Formula  Theory  Remark  Phonon-limited electrical resistivity at 295 K [uOhm cm]
L21 Ni2ZrAl  RPBE + Boltzmann transport  the same calculation in r2SCAN missed its lab check; the lattice has imaginary phonons at 295 K in one or more functionals  59.3